H3PO3 (Pna21): calculated and measured properties

Formation energy. Experiment gives -964.4 kJ/mol, or -1.428 eV/atom (formation enthalpy, 298 K), -964 kJ/mol, or -1.43 eV/atom (formation enthalpy, 298 K) and -228.9 kcal/mol, or -1.418 eV/atom (formation enthalpy). Calculations give -1.406 eV/atom with r2SCAN+rVV10.